Compound & Space group & Functional & Result \\
\hline
TlYb & No. 221 & PBEsol & product of λ and the phonons' mean square energy 15 meV²; logarithmic mean energy of the phonons that couple 6.9 meV \\
Al$_4$DyLa & No. 216 & anisotropic Eliashberg theory in r2SCAN & superconducting temperature by anisotropic Eliashberg theory in r2SCAN 11.3 K \\